Cs3Sr2PuO6 (C2/m) by r²SCAN shifted to the HSE06 gap -> direct-transition absorption onset at α = 1 × 10⁴ cm⁻¹ 4.29 eV, calculated excess of the optical onset over the energy gap 1.17 eV, direct-transition absorption onset at α = 10 × 10⁴ cm⁻¹ 5.15 eV, direct optical absorption coefficient α at λ = 589 nm 0.00 per μm, ideal solar conversion efficiency of a 0.5 micron thick PV cell without phonon-assisted absorption 0.3 %
LaCuTe2 (P21/c) by r²SCAN+rVV10 -> EFG tensor eigenvalue Vzz for La -5.91 ×10²¹ V/m², asymmetry parameter of the electric field gradient at La 0.63, modulus of the lanthanum nuclear quadrupole coupling e²Qq/h 29.4 MHz, highest ν_NQR(La) 6.04 MHz, EFG tensor eigenvalue Vzz for Cu 0.69 ×10²¹ V/m², asymmetry parameter of the electric field gradient at Cu 0.94